First-principles data

Compound & Space group & Case & Method & Remark & Result \\
\hline
one F atom replacing one O atom in amorphous In-Ga-Zn oxide (In:Ga:Zn atomic ratio 4:1:1) & - & E$_{F}$ = E$_{CBM}$, μ referenced to ½F$_{2}$ and ½O$_{2}$ & HISS & a learned potential made the glass; not checked against measurements; some sites trap no further electrons & σ of the defect formation energy E^f over all sampled sites for q = +1 0.34 eV \\
Rh2Si-terminated MnP-type RhSi(101) / 4 atomic planes of hcp Ru(0001) / Rh2Si-terminated MnP-type RhSi(101) junction & - & listed from the bottom up, matched at 3:12:3 surface cells, strained by up to 2.8%, close-packed rows parallel, the two leads twinned & r2SCAN + Landauer transport & this method missed its lab check on sharp joins of pure metals; an idealized interface; may not be converged; sensitive to the cell, as the crystal has few channels & Sharvin-corrected specific resistance 11.2 fΩ m²; R̄ 68.1 %; specific Landauer conductance (per unit area) 0.06061 ×10¹⁵ S/m² \\
reaction Al(C$_{2}$H$_{5}$)$_{3}$* + IrCl(CO)$_{3}$* → Al(C$_{2}$H$_{5}$)$_{3}$Cl* + Ir(CO)$_{3}$* on the Al/Ir-terminated IrAl(110) surface & - & - & optB88-vdW//rev-vdW-DF2 & this method puts whole depositions too far uphill; a bond is so stretched that an adsorbate may be little more than its pieces & reaction energy relative to isolated adsorbed species, without coadsorbate interactions -0.34 eV \\
the seventh transition state in the aqueous cleavage of the Si-N bond of Si(NH2)2F-NHSiH3 (a cluster model of silicon nitride) by water (helped by NH4⁺) & - & 3 further explicit waters, etchant at 1 mol/L, associative path; at this point: Si-N breaks & ωB97M-V/SMD//B3LYP-D4 & - & Wiberg bond order (WBO) of the silicon–nitrogen bond to the leaving group 0.13; IAO charge on the central Si atom 1.87 e; leaving N atom charge (IAO) -1.00 e \\
Si(100)-(2×1), with one H on each dimer atom & - & reaction [C4H9O3P]H* + Ru(EtCp)2 → [C4H9O3P]Ru(EtCp)* + EtCpH (Ru(EtCp)2 = bis(ethylcyclopentadienyl)ruthenium) at a full inhibitor layer of butylphosphonic acid (bound by BuPO3H2 + H* → PC4H10O3* + H2; 5.1 per nm²), 1.18 nm² cell, gas at 10 Pa & transition-state theory on rev-vdW-DF2//r2SCAN+rVV10 & not checked against measurements; from a constrained structure, not a true saddle; the final products' energy is unknown; with estimated vibrations & log10(net TOF / s⁻¹) at 150 °C, without competing reactions -78.8; log10(net TOF / s⁻¹) at 250 °C, without competing reactions -64.4; log10(net TOF / s⁻¹) at 350 °C, without competing reactions -54.6 \\
amorphous Ga-Zn oxide (Ga:Zn = 1:1) & - & Zn atom (neighbours O at 1.90, 1.95, 2.02 and 2.02 Å; nearest metal Ga at 2.81 Å; 2.21 Å from the defect) at an O vacancy (charge +2; the missing O was bonded to 1 Ga and 2 Zn; nearest metals Ga at 1.8 Å, Zn at 2.1 Å, Zn at 2.2 Å, Ga at 3.2 Å and Zn at 3.5 Å) & LAK on r2SCAN geometries & such values missed their lab check; a learned potential made the glass & ⁶⁷Zn quadrupolar coupling constant C_Q -15.8 MHz; η (EFG) 0.88 \\
Al$_{2}$O$_{3}$(0001) (α phase, clean surface) & - & C atom (bonded to 3 H and Si; one of 3 alike) of intact adsorbed SiMe3(NMe2), coverage = 0.73/nm2 & r2SCAN ΔSCF on r2SCAN+rVV10 geometries & its lab check passed, but had no case like this & C 1s XPS peak position on a binding-energy scale zeroed at the adsorbate-free surface's vacuum level and calibrated with one measured line 289.42 eV \\
reaction RhCp(CO)2* → Rh(CO)2* + (Cp)* on Rh(211) & - & - & harmonic transition-state theory on RPBE//rev-vdW-DF2 & it probably has a faster way to split; no saddle was found on the path & log10 of the reverse reaction rate per site in s⁻¹ at unit coverages and 300 °C 10.9; log10 of the reaction probability per gas-surface collision at 300 °C 0.0 \\
an isolated pair of neutral Li and Na atoms & - & lowest electronic state found, head-on collision, by centre-of-mass energy & scalar-relativistic CCSD(T) & not checked against measurements & distance of closest approach r$_{0}$ at E = 1000 eV 0.1811 Å; distance of closest approach r$_{0}$ at E = 3000 eV 0.0927 Å \\
amorphous In-Ga-Zn oxide (In:Ga:Zn = 1:1:2) & - & O atom (bonded to 1 In and 3 Zn; 2.71 Å from the defect) at interstitial H (charge -1; as a hydroxyl; nearest metals Zn at 2.5 Å, Zn at 2.5 Å, Zn at 2.6 Å, Ga at 2.7 Å and In at 2.8 Å) & DFT-r2SCAN & such values missed their lab check; a learned potential made the glass; metals trap two of the electrons, and in HSE06 such forms are almost never as stable as charge +1; includes a lasting rearrangement of the glass & C_Q(¹⁷O) 4.22 MHz; η (EFG) 0.23 \\
gas-phase reaction Al(CF3)Cl2 → AlCl2 + CF3 & - & - & CCSD(T)//PBE0-D3(BJ) & not checked against measurements & ΔH$_{diss}$(298 K) of the bond 318.1 kJ/mol \\
amorphous InGaZnO$_{4}$ (a-InGaZnO$_{4}$) & - & O atom (of a hydroxyl; neighbours Zn at 1.94 Å (which has 4 O), In at 2.14 Å (6 O), Zn at 2.14 Å (5 O); H at 0.986 Å; 0.99 Å from the defect) at interstitial H (charge +1; as a hydroxyl; nearest metals In at 2.4 Å, Zn at 2.5 Å, Zn at 2.6 Å, In at 2.6 Å and Ga at 2.7 Å), broadened by 1 eV, energy scale aligned to the experimental peak of ZnO & r2SCAN with a full core hole & such values missed their lab check; a learned potential made the glass & X-ray absorption onset E$_{onset}$ at the O K edge (0.25 Mb criterion) 534.05 eV; spectral centroid E$_{c}$ of the oxygen K-edge absorption in the range 528 to 548 eV 539.53 eV; 1st peak energy in O K-XANES (of 2 peaks) 536.0 eV; photon energy of O K-edge absorption peak 2 of 2 538.3 eV \\
SiCl-covered Ru(0001) & - & cell cross-section 1.02 nm^2 & rev-vdW-DF2 & at best metastable in rev-vdW-DF2; a forced packing, past saturation & Φ(θ = 15.7 nm⁻²) 4.07 eV; Bader net charge per adsorbed species (mean) at 15.7/nm² 0.46 e \\
free-standing (110) slab of tetragonal (P42/nmc) Hf$_{0.5}$Zr$_{0.5}$O$_{2}$ with 6 cation layers & - & alternating Hf/Zr planes, coverage of 2 O_ads (peroxo) per 26 Å² per side, indexed to a 3.6 × 3.6 × 5.2 Å cell & LDA on r2SCAN+rVV10 geometries & not checked against measurements; it may have no barrier to the lower form; only metastable & surface energy σ (mean of both faces, relative to the crystal and free O2 at 0 K) 1.7 J/m^2; total energy referenced to the bulk monoclinic (P21/c) crystal and isolated O$_{2}$ molecules at T = 0 K 559.3 meV per cation; energy to add oxygen from O$_{2}$ to the adsorbate-free film as peroxide, per added atom (negative if downhill) -0.367 eV; absolute vacuum-level difference between the two surfaces 0.01 eV \\
wurtzite GaN with Be on 16.7% of the cation sites and Sn on 16.7% of the cation sites & - & stress-free, one quasi-random Ga32Be8Sn8N48 cell & DFT-PBEsol & not checked against measurements & piezoelectric coupling coefficient k$_{t}$^2 1.9 % \\
insertion WCl$_{5}$(g) + SiF$_{2}$(g) → W(SiClF$_{2}$)Cl$_{4}$(g) & - & - & ωB97X-D3(BJ) & - & d(W–Cl) of the broken bond in the product 2.87 Å; Mayer bond order (MBO) of the cleaved W–Cl bond in the product 0.26; W-Si distance in the product (new bond) 2.47 Å; Mayer bond order (MBO) of the newly formed W–Si bond in the product 0.91; Si-Cl distance in the product (new bond) 2.07 Å; Mayer bond order (MBO) of the newly formed Si–Cl bond in the product 1.07 \\
bare RuAl(110) & - & Zr atom (bonded to 4 N, and to Al of the surface) of intact adsorbed Zr(NMe2)4, coverage 1.00 per nm² & r2SCAN on r2SCAN+rVV10 geometries & - & ground-state Bader charge of Zr 2.23 e; final-state partial charge on Zr from Bader analysis, including the charge of the core hole 1.97 e; ΔN$_{Bader}$ of the adsorbate (core-hole state minus ground state, overestimates charge transfer) 0.93 \\
beta-Si$_{3}$N$_{4}$ & P6$_{3}$/m & magnesium incorporated on the silicon sublattice, charge -1, spin 1/2, about Cs symmetry, nucleus: Mg with 4 N at 1.93 to 2.01 Å, part of the defect, 2.01 Å from the atom with the most spin & DD-PBE0 on HSE06 geometries & the isotropic part lacks core polarization & isotropic part of the ²⁵Mg hyperfine tensor 2.71 MHz; anisotropic ²⁵Mg hyperfine coupling constant b (A∥ = a + 2b) -0.17 MHz \\
m-HfO$_{2}$ (-111) slab in vacuum (P21/c, 5 cation layers) & - & each surface carrying 1 added HCl per 44 Å² & r2SCAN on r2SCAN+rVV10 geometries & not checked against measurements & surface energy σ (mean of both faces, relative to the crystal and free HCl at 0 K) 0.5 J/m^2; total energy referenced to the bulk monoclinic (P21/c) crystal and isolated HCl molecules at T = 0 K 142.8 meV per cation; mean HCl uptake energy per molecule, relative to the adsorbate-free film (negative if downhill) -2.005 eV \\
non-crystalline In–Ga–Zn oxide with [In]:[Ga]:[Zn] = 1:4:1 & - & O atom (neighbours Ga at 1.85 Å (which has 5 O), Ga at 1.93 Å (6 O), In at 2.31 Å (5 O); 2.59 Å from the defect) at interstitial H (charge -1; as H on metal; nearest metals In at 1.9 Å, In at 2.0 Å, Zn at 2.8 Å, In at 2.9 Å and Ga at 3.2 Å) & DFT-r2SCAN & such values missed their lab check; a learned potential made the glass; usually not the lowest form at this charge & C_Q(¹⁷O) -4.75 MHz; η (EFG) 0.69 \\
gaseous SiHMeCl & - & name: chlorohydrido(methyl)silicon & ωB97M-V//ωB97X-D3(BJ) & - & energy change of the cation on relaxation from the neutral geometry -1.06 eV; ΔE for anion relaxation from the neutral equilibrium structure -0.74 eV \\
gas-phase reaction SiI4 + H2S → SiI3(SH) + HI & - & - & r2SCAN-D4//PBE0-D3(BJ) & not checked against measurements; the barrier from the reactants' complex may be much higher & single-step enthalpy barrier at 298 K from separated reactants 118.5 kJ/mol \\
substitutional fluorine impurity (F_O) in an amorphous oxide of In and Ga in the atomic ratio 3:1 & - & O site with Ga–O = 1.95 Å and In–O = 2.14, 2.26, 2.45 Å before defect formation, E$_{F}$ = E$_{CBM}$, chemical potentials from ½F$_{2}$ and ½O$_{2}$ & HSE06 (relaxed in HSE06) & a learned potential made the glass; not checked against measurements; one site in one model; includes a lasting rearrangement of the glass & formation energy of the defect in the -1 charge state 2.15 eV \\
isolated neutral V–Pt diatomic system & - & lowest state found, impact parameter b = 0, vs. E$_{cm}$ & scalar-relativistic r2SCAN & not checked against measurements; r2SCAN's free V atom has a configuration that isn't the lowest in CCSD(T); lacks spin-orbit coupling, which matters here & distance of closest approach r$_{0}$ at E = 1 eV 1.646 Å; distance of closest approach r$_{0}$ at E = 3 eV 1.590 Å; distance of closest approach r$_{0}$ at E = 10 eV 1.467 Å; distance of closest approach r$_{0}$ at E = 30 eV 1.297 Å; distance of closest approach r$_{0}$ at E = 100 eV 1.070 Å \\
quartz (SiO$_{2}$) & P3$_{2}$21 & germanium incorporated on the silicon sublattice, charge 0, atom: Si with 4 O at 1.61 to 1.62 Å, 4.9 Å from the defect & PBEsol ΔSCF on r2SCAN geometries & such values missed their lab check; the frozen core may make Si's shifts 10 to 20% too large & Si 2p XPS chemical shift relative to the defect-free host 0.03 eV \\
wurtzite GaN & P63mc & Al on Ga's site next to a vacancy of Ga, charge -2, spin 1/2, about C1 symmetry, nucleus: Ga with 4 N at 1.94 to 1.96 Å, 4.74 Å from the atom with the most spin & PBEsol on HSE06 geometries & - & ⁶⁹Ga quadrupole coupling constant 3.13 MHz; local spin population from Voronoi analysis 0.003 electrons \\
the gas-phase reaction InF3(thf) → InF3 + THF & - & thf: tetrahydrofuran & ωB97M-V//PBE0-D3(BJ) & this method missed its lab check & ΔH$_{diss}$(298 K) of the bond 126.8 kJ/mol; Gibbs free energy of reaction at 298 K and 1 bar 82 kJ/mol; Gibbs free energy of reaction at 500 K and 1 bar 51 kJ/mol; Gibbs free energy of reaction at 700 K and 1 bar 20 kJ/mol \\
the reaction CH2CH* → CH2C* + H* on Al-terminated Al3Ti(110) & - & - & rev-vdW-DF2 & this method missed its lab check & E$_{a}$ from the adsorbed reactant 0.45 eV \\
NiSi$_{2}$ & Fm-3m & Ni excess of 0.2 at.% & PBEsol + transition-state theory with r2SCAN vibrations & the same calculation in r2SCAN missed its lab check on diffusion in compounds; which defect holds an off-stoichiometry is unsure; leaves out a mechanism that could be faster & diffusion activation energy Q of Si for net transport, not tracer diffusion, at 300 °C 1.72 eV; base-10 logarithm of the net-transport diffusion coefficient of silicon, as distinct from its tracer value, in cm²/s at 100 °C -26.1; base-10 logarithm of the net-transport diffusion coefficient of silicon, as distinct from its tracer value, in cm²/s at 300 °C -18.0; base-10 logarithm of the net-transport diffusion coefficient of silicon, as distinct from its tracer value, in cm²/s at 400 °C -15.7 \\
the gas-phase protolysis BBr3 + HCl → BBr2Cl + HBr & - & - & ωB97M-V//ωB97X-D3(BJ) & - & Eckart transmission coefficient for the highest-energy transition state at 100 °C 1.8; Eckart transmission coefficient for the highest-energy transition state at 200 °C 1.4; Eckart transmission coefficient for the highest-energy transition state at 300 °C 1.3; Eckart transmission coefficient for the highest-energy transition state at 400 °C 1.2 \\
O-deficient site (V_O) with added H close to the a-HfO$_{2}$/a-In$_{3}$GaZn$_{2}$O$_{8}$ interface & - & in the amorphous HfO$_{2}$, 0.0 Å away from interface 2 & HISS & one site in one model; one charge is only metastable; the glass itself may hold the carrier; the passivant doesn't stay bonded at the defect; includes a wider rearrangement of the stack; the same calculation in HSE06 missed its lab check & Fermi level above the amorphous In$_{3}$GaZn$_{2}$O$_{8}$ VBM at which charge states +3 and +1 have equal formation energy 3.28 eV \\
NH$_{3}$ adsorbate on a bare m-ZrO$_{2}$(001) slab & - & molecular adsorbate, areal density 0.93 nm⁻² & RPBE-D3//r2SCAN+rVV10 & the surface is metastable, as it has a lower form & binding energy to the surface (negative if bound) -1.23 eV \\